DFT results

According to rSCAN, rock-salt CrN (space group Fm-3m) (remark: not the ground state) has a total magnetic moment per atom of 1.39 μ_B/atom.
At the r2SCAN level, SnCdTiTe4 (space group R3m) shows a total magnetic moment per atom of 0.06 μ_B/atom.
According to revPBE, Bi1 Fe1 S3 (space group R3m) (pressure: 8 GPa) (remark: doubtful) has a total magnetic moment per atom of 0.32 μ_B/atom.
At the AM05 level, AgCrS2 (space group C2/m) (-2.4% biaxial strain in the (001) plane) shows a total magnetic moment per atom of 0.00 μ_B/atom.
At the WC level, Cr1 N2 Nb1 (space group Fd-3m) shows a total magnetic moment per atom of 0.52 μ_B/atom.
At the PBE level, Ge2 Pb1 V1 (space group R3m) (lattice parameters set to PbSiGe2 values) shows a total magnetic moment per atom of 0.76 μ_B/atom.
According to PBE, BiNiO3 (space group R3c) (+4.5% biaxial strain in the (11-20) plane, other dimensions held) has a total magnetic moment per atom of 0.18 μ_B/atom.
At the PBE level, Fe1 La1 Na1 O6 Ta1 (space group F-43m) shows a total magnetic moment per atom of 0.10 μ_B/atom.